[r²SCAN+rVV10] Cs12FH11S6Se4Te(120) surface (Pm, No. 6): surface energy = 0.28 J/m²
[the study of doping limits (r²SCAN, against HSE06's band edges)] rock-salt MgS: p-type doping limit above the valence-band top = 0.02 eV, n-type doping limit below the conduction-band bottom = 0.10 eV
[r²SCAN+D4] GaITe (Pnnm, No. 58): barrier to sliding = 1.19 meV/Å²
[the study of a defect (r²SCAN+rVV10, against HSE06's band edges)] Si2H2S3 (Pnma), P on S's site: defect's formation energy in mid-gap, under the growth that favours it = 1.46 eV
[r2SCAN] Li3Pd3S4Ta (P-43m, No. 215): volume = 18.0 Å³ per atom
[r2SCAN] lacunar spinel AlS8V4 (R3m, No. 160) (remark: the magnetic order is undecided): net magnetic moment = 0.08 μB per atom
[RPBE] Ca2Hf3O8 (P-1), (201) surface (remark: on (201), next to Hf and O): barrier to splitting gaseous H2 in RPBE = 0.38 eV, transition-state energy for splitting H2 in RPBE = 0.38 eV
[band alignment (HSE06, as a correction to r²SCAN)] B2HfO6Sr(01-12) surface (R-3, No. 148), against: GaN: barrier for electrons from GaN by HSE06 = 1.71 eV, barrier for holes from GaN by HSE06 = 2.13 eV, limiting barrier from GaN by HSE06 at the most stable face = 1.71 eV